First-principles data

We ran r²SCAN on SrCa2Pd [Cmcm, no. 63] and found that its density of states at the Fermi level is 0.50 per eV per atom.

When Y3BiTe [Pnma, no. 62] is calculated with r2SCAN+rVV10, the mean atomic volume is 29.6 Å³/atom.

When Co2PdRhSe6 [R3, no. 146] is calculated with HSE06, the calculated Eg is 0.00 eV.

We ran r2SCAN+rVV10 shifted to the HSE06 gap on GdScH2Br4 [P-6m2, no. 187] and found that its long-wavelength index of refraction is 2.18, its ε∞ is 4.76, its real refractive index (589 nm) is 2.27, its birefringence Δn at long wavelengths is 0.111, its Δn(589 nm) is 0.147 and its reciprocal dispersive power is 17.

When Y5Sb4P [I4/mmm] is calculated with r2SCAN+rVV10 (remark: metallic, and in good metals electrons carry most of the heat), the K/G is 1.57, the longitudinal sound velocity is 4.74 km s⁻¹, the shear sound velocity is 2.78 km s⁻¹, the average elastic wave velocity vm is 3.08 km s⁻¹, the Debye temperature (ΘD) is 302 K and the theoretical minimum κL is 0.62 W m⁻¹ K⁻¹.

We ran r²SCAN on La3Ir2CuIn3 [P-62m, no. 189] and found that its density of states at the Fermi level is 0.64 per eV per atom.

When LaPd2Ga4 [Pnma] is calculated with r²SCAN, the average QTAIM charge of La is 1.53 e, the average QTAIM charge of Pd is -0.99 e and the average QTAIM charge of Ga is 0.11 e.

When Zr6Cu5Zn [Immm, no. 71] is calculated with r²SCAN, the zinc electric field gradient (Vzz) is 0.36 ×10²¹ V/m², the Zn quadrupolar asymmetry parameter ηQ is 0.53, the Zn NQCC (absolute value) is 1.08 MHz and the highest Zn NQR frequency is 0.308 MHz.